First-principles data

Crystal & Symmetry & System & Functional & Remark & Result \\
\hline
(11-20)-oriented ZrNiSi surface & P63mc & 8.0 Å film & DFT (LDA) & - & work function φ 4.37 eV \\
MnAu3 & - & (100) slab, about 8 Å thick, with Pd for the outermost Au & WC & - & work function φ 4.47 eV \\
Hf2TiGeO8 & P2 & neutral Ti interstitial, 36-atom cell & DFT-HSE06 & - & largest displacement of a host atom 1.001 Å \\
pyrochlore indium disilicate & - & Pt_In, 1 in 8 & DFT-r2SCAN & - & total spin moment per cell 1 μB; maximum local spin moment 0.526 μB \\
(110)-oriented HfIrSn surface & F-43m & 4.5 Å film & DFT-PBEsol & - & surface energy per unit area 1.72 J/m² \\
orthorhombic SrCuO2 & - & Zr_Cu, 1 in 8 & BEEF-vdW & - & N(E) within ~0.4 eV of E_F 0.295 states/eV per atom \\
ScNiGe & Pnma & (010) surface, 8.1 Å film & DFT-PBEsol & - & work function φ 4.02 eV \\
NbSn4S6Se4 & P3m1 & Br substituting for S (site 2 of 6), 1 in 24 & rVV10 & - & N(E) within ~0.4 eV of E_F 0.299 states/eV per atom \\
SrPd2Ga3 & P6/mmm & neutral Sr vacancy, 36-atom cell & r²SCAN+SOC & - & N(E) within ~0.4 eV of E_F 0.465 states/eV per atom \\
Y2CoS2Te2O14 & P-1 & - & DFT-r2SCAN & - & a-axis length 5.261 Å; b lattice parameter 7.808 Å; c 8.077 Å \\
NaLiZnO2 & C2/m & - & DFT-HSE06 & - & calculated E_gap 3.42 eV \\
Ag2RhBr6 & P-31m & neutral Br vacancy, 27-atom cell & OFR2 & - & N(E) within ~0.4 eV of E_F 0.716 states/eV per atom \\
Mn6Co5Ga & Cmmm & - & DFT-PBEsol & - & N(E) within ~0.4 eV of E_F 0.788 states/eV per atom; spin polarization around the Fermi energy 63.90 %; G_VRH 108.0 GPa; Young's modulus (Voigt–Reuss–Hill average) 275.8 GPa; maximum local spin moment 2.834 μB; Hill-averaged Poisson ratio 0.276 \\
In3Ga2AlAs6 & P1 & P_As (site 1 of 3), 1 in 18 & DFT-r2SCAN & - & a-axis length 5.862 Å; b lattice parameter 7.211 Å; c 8.316 Å; avg. dopant–NN distance (4 neighbors) 2.482 Å; lattice volume change on a per-atom basis -0.607 % \\
In2SnSe & I-42d & (110) surface, 9.0 Å film & WC & - & VBM depth below vacuum 4.44 eV \\
Ba2WAlO6 & I4/mmm & V_O^0, 30-atom cell & DFT-r2SCAN & - & N(E) within ~0.4 eV of E_F 0.476 states/eV per atom \\
In3PAsSb & P-4m2 & Mg_In (next to 2 As and 2 P), 1 in 12 & DFT-r2SCAN & - & calculated E_gap (HOMO-LUMO) 0.000 eV \\
LaBiO4 & C2/c & - & DFT-HSE06 & - & a-axis length 7.419 Å; b lattice parameter 11.58 Å; c 5.304 Å; volumetric mass density 7.748 g cm⁻³; avg. NN distance r_NN 2.098 Å; angle β between the conventional lattice vectors a and c 129.2 deg \\
M'-LuTaO4 & P2/c & Sb substitutional on Lu, 1 in 4 & mBJ & - & calculated maximum gap around the Fermi energy 3.567 eV; calculated E_gap (HOMO-LUMO) 3.567 eV \\
Zn3SSeTe & Imm2 & - & PET-OMat-S (machine-learned potential) & - & formation energy per atom -0.63 eV atom⁻¹ \\
Na2YBiTe4 & P2/m & Mg_Bi, 1 in 4 & DFT-r2SCAN & - & a-axis length 7.733 Å; b lattice parameter 4.363 Å; c 7.958 Å; avg. dopant–NN distance (6 neighbors) 3.027 Å; lattice volume change on a per-atom basis -1.575 % \\
IrMoO5 & Amm2 & Ta_Ir, 1 in 4 & DFT-PBEsol & - & energy of substitution -7.25 eV \\
Tl5In3C6 & Pm & - & OFR2 & doubtful: it includes the strain energy of another functional's geometry & formation energy per atom 1.19 eV atom⁻¹ \\
(0001)-oriented Fe2Co2Ge surface & R-3m & 4.1 Å film & DFT (LDA) & doubtful: it includes the strain energy of another functional's geometry & surface energy per unit area 2.88 J/m² \\